Computed values

When a rock-salt CaO supercell with 1 of its 16 Ca atoms replaced by Sr (fully optimized at 0 GPa) is calculated with r2SCAN+rVV10 (remark: not checked against measurements), the E − E(0.937 rock-salt CaO + 0.063 rock-salt SrO) is 17.9 meV per formula unit.